transition-state theory with Eckart tunneling on ωB97M-V//ωB97X-D3(BJ) predicts that TiF4 + HCl → TiClF3 + HF (gas-phase protonolysis) (remark: this method missed its lab check on rates) has a log10 of the rate constant in cm³ molecule⁻¹ s⁻¹ (100 °C, high-pressure limit) of -20.2, a log10 of the rate constant in cm³ molecule⁻¹ s⁻¹ (200 °C, high-pressure limit) of -18.6, a log10 of the rate constant in cm³ molecule⁻¹ s⁻¹ (300 °C, high-pressure limit) of -17.5 and a log10 of the rate constant in cm³ molecule⁻¹ s⁻¹ (400 °C, high-pressure limit) of -16.7.
B3LYP-D4/C-PCM gives the first transition state in the aqueous cleavage of the Ge-F bond of Ge(OH)3-F by water (3 further explicit waters, in pure water, associative path; at this point: Ge-O forms) a Ge-F distance (bond to the leaving group) of 1.769 Å, a magnitude of the imaginary frequency of 91 cm-1, a Ge-O distance (forming bond) of 2.819 Å and an angle between the forming bond and the bond to the leaving group of 170 degrees.
LAK on r²SCAN geometries gives an O atom (bonded to 2 In and 1 Ga at 1.80 to 2.12 Å) in amorphous InGaZnO4 (defect-free, quenched sample 3) (remark: such values missed their lab check; a learned potential made the glass) a quadrupole coupling C_Q of ¹⁷O of 5.83 MHz.
rev-vdW-DF2//r²SCAN+rVV10 gives the reaction Hf(MeCp)2Me(OMe) → Hf(MeCp)2(OMe)* + Me* (Hf(MeCp)2Me(OMe) = methoxo(methyl)bis(methylcyclopentadienyl)hafnium) at a full inhibitor layer of (dimethylamino)trimethylsilane (bound by SiMe3(NMe2) → SiC5H14N* + ½ H2; 2.0 per nm²) on clean W(110) (1.48 nm² cell) (remark: not checked against measurements; an unconfirmed saddle; the inhibitors move aside, over an unknown barrier) a transition-state energy (relative to the separated reactants) of 1.41 eV, an activation barrier (from the adsorbed state) of 1.94 eV and a shift of the transition-state energy by the inhibitor (inhibited less uninhibited surface, each at its best site) of 3.95 eV.
r²SCAN+rVV10 gives the reaction SiMe3(NEt2) → SiMe3* + NEt2* (SiMe3(NEt2) = (diethylamino)trimethylsilane) on clean TiN(100) surface (1.16 nm² cell) a Si-N distance at the transition state (a bond that the reaction breaks) of 1.99 Å and a lower bound on the transition state's imaginary frequency of 127 cm-1.
HSE06 predicts that O vacancy with added S near the amorphous Al2O3/amorphous InGaZnO4 interface (6.4 Å into the amorphous InGaZnO4 from interface 1) (remark: one site in one model; a metastable level; its depth differs with its charge; this method missed its lab check) has a transition level above valence band of amorphous InGaZnO4 (+1/0) of 1.17 eV.
r²SCAN on r²SCAN+rVV10 geometries predicts that the reaction B-O + H2 → B-H + H-O of one molecule with one B-O bond in borophosphosilicate glass with a 3:2:14 molar ratio of boron to phosphorus to silicon (model composition Si28B6P4O75) (mean over 3 typical bonds) (remark: barely checked against measurements; the glass is a bond-switching model; probably about 0.2 eV too low, to judge by coupled cluster on molecules; at some sites the attacked bond doesn't fully break) has a transition-state energy (relative to the free gas and the empty glass) of 2.22 eV and an activation barrier (from the molecule's lowest state beside the bond) of 2.23 eV.
HSE06 gives an O atom (bonded to 2 Si at 1.72 to 1.74 Å and 1 Hf at 2.24 Å; at the interface) in a stack of Si(001) with an overlayer of HfO2 (remark: one small model of the interface) an intrinsic-atomic-orbital (IAO) charge of O (ground state) of -0.84 e.